First-principles data

formula & space group & system & method & gap of the paramagnet by DMFT [eV] & paramagnet's largest lasting local moment along one axis by DMFT [μB] & largest instantaneous local moment along one axis by DMFT [μB] \\
\hline
SrMnZr$_2$O$_6$ & No. 146 & double counting: following, bands: pbesol, kelvin: 600 & PBEsol+DMFT at 600 K, paramagnetic & 4.3 & 4.86 & 4.87 \\
Sr$_2$FeRuO$_6$ & No. 12 & double counting: following, kelvin: 600 & PBEsol+DMFT at 600 K, paramagnetic & 0.8 & 4.60 & 4.64 \\
HfVO$_3$ & No. 161 & double counting: following, bands: r2scan, kelvin: 600 & r²SCAN+DMFT at 600 K, paramagnetic & 3.4 & 2.88 & 2.97 \\
VSiO$_3$ & No. 15 & double counting: following, bands: r2scan, kelvin: 600 & r²SCAN+DMFT at 600 K, paramagnetic & 3.7 & 2.95 & 3.01 \\